DFT results

Q: What does rev-vdW-DF2 give for adsorbed CHCCHC on Ru(0001) with preadsorbed O at 3.9 atoms/nm² (1.02 nm² cell)?
A: The q_Bader(ads) is -0.82 e, the ΔWF on adsorption is -0.40 eV and the largest harmonic frequency of the adsorbed species is 3059 cm^-1.